First-principles data

Neutral interstitial H (H_i) in fcc copper (27-atom supercell) was studied in DFT (r2SCAN), where its density of states within about 0.4 eV of the Fermi level equals 0.275 states/eV per atom.